First-principles data

| Crystal | System | Theory | Remark | Reactive adsorption energy from the gas (negative if exothermic) [eV] |
|---|---|---|---|---|
| SiH3(NMe2) adsorbed on Ge(100)-(2×1), with one SH and one H on each dimer, and every SH on the same side of the row | coverage 0.78 per nm², reacted: SiC2H10N (with H from the surface, unbound) | rev-vdW-DF2//r2SCAN+rVV10 | not checked against measurements; other products may be lower | -0.66 |
| atomic N adsorbed on GaN(0001), with H on three in four of the top Ga atoms | coverage 0.95 per nm², reacted: NH2 (with H2 from the surface, on Ga) | HSE06-D3//r2SCAN+rVV10 | not checked against measurements; the slab has an unscreened polarization field; other products may be lower | -4.96 |